Computed values

| Compound | Space group | System | Theory | Remark | Equilibrium E_a for Os-vacancy-assisted diffusion from the ground-state site, Os-rich [eV] | Q (V_Al mechanism, equilibrium, Os-rich, from the most stable site) [eV] | Q (V_Os mechanism, equilibrium, Al-rich, from the most stable site) [eV] | Equilibrium E_a for Al-vacancy-assisted diffusion from the ground-state site, Al-rich [eV] |
|---|---|---|---|---|---|---|---|---|
| OsAl | Pm-3m, no. 221 | Sc solute, chemical potentials bounded by the elemental phases or spontaneous vacancy formation, competing compounds not considered | optB86b-vdW on r2SCAN geometries | the same calculation in r2SCAN missed its lab check; this route is in doubt | 4.71 | 5.81 | 3.25 | 7.29 |